Calculated properties

Within anisotropic Eliashberg theory in r²SCAN, TaNb4C4N [C2/m] is found to have a superconducting transition temperature from anisotropic Eliashberg theory with the r2SCAN functional of 17.4 K.

Within anisotropic Eliashberg theory in r²SCAN, Zr5SnTe2 (zirconium tin telluride) [I4/mcm] is found to have a superconducting transition temperature from anisotropic Eliashberg theory with the r2SCAN functional of 8.6 K.

Ti3Nb2CN4 [R-3m] was studied in anisotropic Eliashberg theory in r²SCAN, where its superconducting transition temperature from anisotropic Eliashberg theory with the r2SCAN functional equals 18.9 K.

Within anisotropic Eliashberg theory in r²SCAN, TaNb6Al [Pm-3] is found to have a superconducting transition temperature from anisotropic Eliashberg theory with the r2SCAN functional of 3.4 K.